Calculated properties

Calculations on the (11-20) surface plane of CoNiCu3 intermetallic [R3m] (7.4 Å film) with r2SCAN+rVV10 yield a magnetic moment of 0.46 μ_B/atom.

With GGA-PBEsol, we obtain for InSc2AlO6 [Cm] a V/N of 11.5 Å³/atom.